Computed values

At the r²SCAN-D4//PBE0-D3(BJ) level, the gas-phase reaction AlMe2(NHEt) → AlHMe2 + HN=CHMe (remark: not checked against measurements; the saddle lies below the separated products) shows an enthalpy of activation at 298 K (one step) of 127.6 kJ/mol.
At the one-shot HSE06 on r²SCAN+rVV10 orbitals and geometries level, an unsupported (101) nanosheet comprising 3 cationic layers of orthorhombic Pca21-ZrO₂ (c as the polar axis, unpassivated, surface polarity assigned as cleaved) (remark: not checked against measurements; the film left that phase as it relaxed, and what it became depends on the search; the k-mesh can miss a band edge) shows an ionization potential (IP) on the positive-polarization side of 7.74 eV, an IP (P⁻ surface) of 7.74 eV, an electron affinity of the positive polar surface of 2.74 eV, an electron affinity (EA) on the face with negative polarisation charge of 2.74 eV and a calculated band-gap energy (counting any surface states) of 5.00 eV.
At the r²SCAN+rVV10 level, wurtzite-type AlN with zinc substituted on 16.7% and silicon on 16.7% of the cation sites ((0001) growth plane, -2% biaxial strain, disorder represented by a single quasi-random Al₃₂Zn₈Si₈N₄₈ supercell) shows a cell volume divided by the number of cation sites of 20.16 Å^3, a unit-cell c/a ratio of 1.664, an average internal structural parameter u of 0.3739 and a σ_∥ (mean in-plane stress, tensile positive) of -10.1 GPa.
According to r²SCAN, sigma-9 (114)[11̄0] symmetric tilt grain boundary in bcc Mo containing N (1 solute atom per 0.84 nm²) (remark: only its sign was checked against measurements) has a solute-induced change in the work of separation per solute atom in the Rice-Wang model, solute staying where cleavage leaves it (negative = embrittling) of -0.02 eV and a W_sep(segregated) − W_sep(clean), as-cleaved solute position of 0.00 J/m^2.
According to PBEsol + non-self-consistent spin-orbit coupling on rescaled r²SCAN geometries, a freestanding 1.06-nm-thick (110)-oriented thin film of IrAl [Pm3̄m] (at 300 K, for charge transport in the [11̄0] direction in a slab of 5 atomic planes) (remark: not checked against measurements) has a ballistic electrical conductance per unit transverse length of 5.20 G₀/nm, a G_ballistic/A of 0.381 ×10¹⁵ S/m², an area-normalized ballistic conductance relative to bulk of 1.24 and a conductivity relative to bulk at the same constant relaxation time of 1.00.
According to harmonic transition-state theory on RPBE//rev-vdW-DF2, the reaction Al(CH3CH(CH2)CH3)I* → AlI* + CH3CH(CH2)CH3* on Al-terminated θ-CuAl2(001) has a log10 of the rate constant of the forward reaction in s⁻¹ at 200 °C of 6.2, a log10 of the rate constant of the forward reaction in s⁻¹ at 300 °C of 7.3, a log10 of the rate constant of the forward reaction in s⁻¹ at 400 °C of 8.1 and a log10 of the reverse rate constant in s⁻¹ at 300 °C, per site at unit coverages of 8.8.
At the r²SCAN-D4//ωB97X-D3(BJ) level, the dissociative attachment process e + NFBr → Br⁻ + NF in the gas phase (remark: not checked against measurements) shows a thermochemical onset at 0 K of -1.71 eV.
At the PBE0-D3(BJ) level, gaseous [HfH4]2 shows a permanent electric dipole moment of 5.15 D, an ε_HOMO of -7.73 eV, a calculated HOMO–LUMO gap of 4.43 eV, a ZPE correction to the electronic energy of 138.2 kJ/mol, a standard molar entropy at 298 K of 350 J/(mol K) and a harmonic vibrational frequency of the most intense IR band of 1587 1/cm.
At the HSE06 ΔSCF on r²SCAN+rVV10 geometries level, an O atom (bonded to C and Al; accepting 2 H bonds from O) of intact adsorbed AlMe2(OiPr) on hydroxyl-terminated α-Al₂O₃(0001) at a bridging OH coverage of 15.3 nm⁻² (adsorbate coverage of 0.73 per nm²) (remark: not checked against measurements) shows a BE(O 1s) − BE(O 1s of O bonded to C and Al in AlMe2(OiPr) gas) of -1.57 eV.
At the transition-state theory on ωB97M-V//r²SCAN+rVV10 with a CCSD(T) cluster correction level, the reaction C2H2(g) → C2H2* (addition to dangling bonds; one C atom bonds to each site) at the two atoms of one dimer (bare Ge and bare Ge) on otherwise chlorine-terminated Si(001) 2x1 surface (surface cell area 2.36 nm²) (remark: r2SCAN+rVV10 missed its lab check on barriers) shows a log10(rate/s⁻¹) per free site from the gas at 1 Torr, 400 °C of 4.7, a log10(rate/s⁻¹) per free site from the gas at 1 Torr, 600 °C of 4.3, a log10(rate/s⁻¹) per free site from the gas at 1 Torr, 800 °C of 4.0, a log10(rate/s⁻¹) per free site from the gas at 1 Torr, 1000 °C of 3.9, a log10 k (s⁻¹) for barrier crossing from the adsorbed state, 400 °C of 9.6 and a log10 k (s⁻¹) for barrier crossing from the adsorbed state, 600 °C of 10.2.
At the PBE0-D3(BJ) on r²SCAN+rVV10 geometries level, the reaction Si-O + NH3 → Si-NH2 + H-O of one molecule with one Si-O bond in BPSG with an atomic ratio B:P:Si = 3:2:14 (modeled as Si₂₈B₆P₄O₇₅) (avg. over 3 typical bond sites) (remark: barely checked against measurements; the glass is a bond-switching model; probably about 0.2 eV too low, to judge by coupled cluster on molecules; at some sites a higher saddle may lie on the way) shows a transition state energy E_TS (referenced to the free gas and pristine glass) of 1.76 eV.
According to r²SCAN+rVV10, H2O adsorbed on a full inhibitor layer of bis(dimethylamino)dimethylsilane (bound by SiMe2(NMe2)2 + H* → SiC4H12N* + C2H7N; 0.7 per nm²) on methylated amorphous SiO2 (a model of SiOCH), with 2.8 Si-CH3 and 1.4 OH per nm² (1.45 nm² cell) (remark: one patch of a glass that a learned potential made; the slab may have a lower form) has a μ_cell(after adsorption) − μ_cell(before adsorption), positive for the positive end outward of -0.24 e Å, a ZPE correction to E_ads of 0.07 eV and an entropy of adsorption in the harmonic approximation at 250 °C and 1 bar of -115 J/(mol K).
At the r²SCAN ΔSCF on HSE06 geometries level, a Si atom (bonded to 4 O at 1.59 to 1.64 Å; 3.5 Å from the defect's centre; 0.6 Å into the amorphous SiO2 from the interface) at interstitial H (charge +1; 0.4 Å into the orthorhombic Hf0.5Zr0.5O2 from the interface) in a stack of layer of (100)-oriented o-Hf₀.₅Zr₀.₅O₂ with an amorphous SiO₂ underlayer (remark: atoms' shifts narrowly missed their lab check; one small model of the interface; the alloy is an ordered stand-in; the frozen core made Si's shifts 12% too large in test molecules) shows a Si 2p core-level shift relative to the same atom in the defect-free structure of 0.21 eV.
At the r²SCAN+rVV10 level, a shorted metal-ferroelectric-metal structure of Pca2_1 Hf₀.₅Zr₀.₅O₂(111) with Ru(0001) as top and bottom electrodes (6 cation planes thick, ordered alloy, hcp Ru strained to fit the film, abrupt single-domain model, polarization counted from cubic fluorite, polarized from bottom to top, with one added O atom in the bottom electrode, one per 45 Å², neutral cell, planes counted from the interface that the polarization points away from) (remark: not checked against measurements) shows an out-of-plane component of the cation–anion relative polar displacement for cation layer 1 of 0.15 Å, an out-of-plane component of the cation–anion relative polar displacement for cation layer 2 of 0.18 Å, an out-of-plane component of the cation–anion relative polar displacement for cation layer 3 of 0.18 Å, an out-of-plane component of the cation–anion relative polar displacement for cation layer 4 of 0.18 Å, an out-of-plane component of the cation–anion relative polar displacement for cation layer 5 of 0.17 Å and an out-of-plane component of the cation–anion relative polar displacement for cation layer 6 of 0.22 Å.
According to ωB97X-D3(BJ), gaseous CrO3⁻ (doublet, anion of: chromium trioxide) has a harmonic vibrational frequency of mode 1 of 6 (ascending order) of 141 1/cm, a harmonic vibrational frequency of mode 2 of 6 (ascending order) of 350 1/cm, a harmonic vibrational frequency of mode 3 of 6 (ascending order) of 353 1/cm, a harmonic vibrational frequency of mode 4 of 6 (ascending order) of 952 1/cm, a harmonic vibrational frequency of mode 5 of 6 (ascending order) of 1021 1/cm and a harmonic vibrational frequency of mode 6 of 6 (ascending order) of 1021 1/cm.
At the r²SCAN level, an O atom (bonded to 2 In and 2 Zn; to 1 In and 2 Zn without the defect; 3.41 Å from the defect) at an O vacancy (charge +2; the missing O was bonded to 3 In; nearest metals In at 2.3 Å, In at 2.5 Å, In at 2.7 Å, Ga at 3.2 Å and Ga at 3.6 Å) in amorphous InGaZnO4 of low density (4.75 g/cm³) (remark: not checked against measurements; a learned potential made the glass; without the cell's charged background, about 0.2 eV higher per unit of positive charge; with the core hole its sign may differ) shows an O 1s XPS binding energy shift (initial-state approximation) referenced to the mean of all O sites in the defect-free film of 0.56 eV and an initial-state chemical shift of the O 1s XPS binding energy from the same atom's defect-free value of 0.88 eV.
At the r²SCAN-D4//ωB97X-D3(BJ) level, the process WH₃(g) + e⁻ → WH₂⁺(g, rearranged) + H(g) + 2e⁻ (remark: not checked against measurements) shows a thermochemical onset at 0 K of 11.31 eV.
According to ωB97M-V//r²SCAN+rVV10 with a CCSD(T) cluster correction, the reaction PH3(g) + Cl* → PH2* + HCl(g) (exchange with a surface group; the two bonds swap partners) at a surface Si atom on Cl-covered Si(001)-2×1 (2.36 nm² cell) (remark: not checked against measurements) has an adsorption energy before reaction, E(adsorbed) − E(separated) of -0.15 eV, a reaction energy after desorption of the gaseous product, relative to the separated reactants of 0.40 eV and an E(adsorbed products) − E(separated reactants), before desorption of 0.69 eV.
According to harmonic transition-state theory on rev-vdW-DF2, the elementary step *AlF + *H → *Al + *HF over Ru(0001) (remark: this method missed its lab check on barriers; only an estimate, as no saddle converged) has a log10 k_fwd (s⁻¹ per site, unit coverages) at 200 °C of -12.5, a log10 k_fwd (s⁻¹ per site, unit coverages) at 300 °C of -7.7, a log10 k_fwd (s⁻¹ per site, unit coverages) at 400 °C of -4.4 and a log10 of the reverse rate constant in s⁻¹ at 300 °C, per site at unit coverages of 13.1.
According to r²SCAN on r²SCAN+rVV10 geometries, an N atom (bonded to 2 C, and to Si of the surface) of intact adsorbed pyridine on amorphous Si₃N₄ with areal densities of 4.3 × 10¹⁴ NH₂/cm² and 4.3 × 10¹⁴ NH/cm² (adsorbate coverage of 0.86 per nm²) (remark: one small patch, and a learned potential made the glass; the surface is metastable, as it has a lower form; less sure, as electrons probably drifted into a level that the hole pulls down) has a Bader charge of N with the core hole (hole charge included) of -1.23 e and a ΔN_Bader of the adsorbate (core-hole state minus ground state, overestimates charge transfer) of 0.18.
At the ωB97X-D3(BJ) level, the gas-phase protolysis Al(CH3)3 + (CH3)3CNH2 → Al((CH3)3CNH)(CH3)2 + CH4 shows an entropy of activation at 298 K and 1 bar (singlet pathway, from separated reactants) of -180.8 J/(mol K) and a ΔE_ZPE (singlet TS minus separated reactants) of -3.3 kJ/mol.
According to r²SCAN+rVV10//rev-vdW-DF2, an adlayer of atomic Si on Si-terminated PtSi(011) (axes b < a < c) (1.58 nm² surface supercell) (remark: not checked against measurements; the surface itself rearranges; lies above a mixture of thinner and denser layers in rev-vdW-DF2) has an average formation energy per adsorbate at a coverage of 7.6 nm⁻², relative to gas-phase SiH₄ and H₂ of -0.07 eV.
At the LDA level, perovskite SrTiO3 with 4 Ca for Sr in 8 formula units (one quasi-random cell, (001) film at -2% biaxial strain, space group P42mc, pseudocubic axes a ≤ b) (remark: the same calculation in r2SCAN+rVV10 missed its lab check; the perovskite cell's tilts and polarity may come from its cation order; for one orientation of the dopants; the cell is polar, so this may be a frozen ferroelectric's response; r2SCAN+rVV10 missed a lab check of how strain shifts anatase's soft mode; omits the quantum motion that keeps real SrTiO3 non-polar) shows a soft phonon frequency for polarization along a of 80 1/cm, a soft-mode frequency ω_s in the b direction of 80 1/cm, a soft-mode frequency (E ∥ c) of 57 1/cm, a relative contribution of the soft mode to the lattice dielectric constant along a of 0.27, a fractional soft-mode contribution to ε_ion along b of 0.27 and a relative weight of the soft mode in the phonon part of the permittivity (E ∥ c) of 0.46.
At the B2GP-PLYP-D3(BJ)//ωB97X-D3(BJ) level, the reaction POI(g) → PI(g) + O(g) (remark: not checked against measurements) shows a bond dissociation energy (BDE) at 0 K of 6.21 eV.